First-principles data

Compound & Space group & System & Functional & Remark & Result \\
\hline
Sc2PTe2 & - & Cl substituting for Te in a sheet, 4.17% Cl & PBEsol & - & density of states N(E) averaged over approximately EF ± 0.4 eV 0.418 states/eV per atom \\
hexagonal InBiSb & P6_3/mmc & - & r²SCAN+rVV10 & doubtful: the cell and its end members may not have kept one structure & InBi2–InSb2 mixing energy (P6/mmm endmembers as reference) -2.491 meV/atom \\
cubic Ti2MoAu & Fm-3m & (110) facet, 6.7 Å thick film & r2SCAN & - & density of states N(E) averaged over approximately EF ± 0.2 eV 0.937 states/eV per atom \\
BaCuGe3 & I4mm & (100) surface, 9.0 Å film & PBEsol & - & surface energy σ 0.72 J/m2 \\
monoclinic Sc3In3Ga2N8 & Cm & neutral In_Ga defect (5-fold site), 48-atom simulation cell, with respect to the elemental phases & r2SCAN & - & ΔEf 0.34 eV \\
RhCu5 & Cmmm & - & HSE06 & - & density of states N(E) averaged over approximately EF ± 0.2 eV 0.280 states/eV per atom \\
monoclinic Cu2TeSe3 & Cc & (010) facet, 11.4 Å thick film & TM & doubtful: it includes the strain energy of another functional's geometry & surface energy σ 0.31 J/m2 \\
Hf5N4 & I4/m & (100) surface, 3.5 Å film & HSE06 & - & calculated energy band gap 0.00 eV \\
trigonal AuAg8In3 & P3m1 & Cd_Ag defect (site 7 of 8), 1-in-32 replacement & r2SCAN & doubtful & density of states N(E) averaged over approximately EF ± 0.4 eV 0.230 states/eV per atom \\
trigonal Y2Ge & P31m & Al_Ge defect (site 2 of 2), 1-in-9 replacement & HSE06 & - & substitution energy E_sub 1.27 eV \\
cubic Cs2ThI6 & Fm-3m & (111) facet, 13.7 Å thick film & HSE03 & - & valence band maximum below the vacuum level 6.46 eV \\
chalcopyrite AgGaS2 & I-42d & P substituting for Ag, 1 in 10 & SevenNet-l3i5 (machine-learned potential) & - & substitution energy E_sub 2.10 eV \\
orthorhombic Zr6O11 & Pmm2 & Nb_Zr defect (site 3 of 6), doped with 8.33% niobium & PBEsol+DMFT & - & largest local d moment surviving at long times in the paramagnet 0.903 μ_B; largest instantaneous d-shell magnetic moment 1.494 μ_B \\
monoclinic iron(II) fluoride (FeF2) & C2/m & - & PBEsol+DMFT & not the ground state & largest local d moment surviving at long times in the paramagnet 3.915 μ_B; largest instantaneous d-shell magnetic moment 3.926 μ_B \\
TaV5C4 & - & (100) film, about 12 Å thick (on the ordered crystal's own axes) & r2SCAN & - & work function Φ 4.43 eV \\
tetragonal MgTi2Mo & P4/mmm & - & optPBE-vdW & - & bulk modulus 92 GPa \\
Sc5Bi4Se & - & slab model of the (001) surface, film thickness ~15 Å, plane indexed on the ordered lattice & PBEsol & - & work function Φ 3.98 eV \\
tetragonal CaPdBN & P4/nmm & - & PBEsol & - & wavenumber of the lowest-lying optical phonon at the Brillouin zone centre (negative if imaginary) 117.8 cm^-1 \\
Ti4AuC2As & P-6m2 & (11-20) surface, 4.6 Å film & r2SCAN & - & surface energy σ 2.11 J/m2 \\
cubic copper(I) nitride (Cu3N) & Pm-3m & As_Cu defect, doped with 16.7% arsenic & HSE06 & - & calculated energy gap between occupied and unoccupied states 0.000 eV \\
trigonal NbWIrO9 & P3 & neutral O_i defect, calculated in a cell of 36 atoms & MS-B86bl & - & density of states N(E) averaged over approximately EF ± 0.4 eV 0.308 states/eV per atom \\
Nb4MnRuIr6 & C2/m & - & HSE06 & doubtful: it includes the strain energy of another functional's geometry & ΔHf -0.62 eV per atom \\
monoclinic BaAg3Sb2 & C2/m & (110) facet, 4.4 Å thick film & HISS & - & calculated direct gap Eg,dir 0.403 eV \\
RbO4Br & Pnma & (100) surface, 14.1 Å film & N12-SX & - & electron affinity χ 2.55 eV \\